First-principles data

Task: estimate the r²SCAN result for indium-site barium (Ba_In) in ordered In0.25Al0.75P [P-43m] (ordered alloy) (remark: this charge state isn't settled).
Answer: Bader charge on Ba for defect charge state q = +2 1.37 e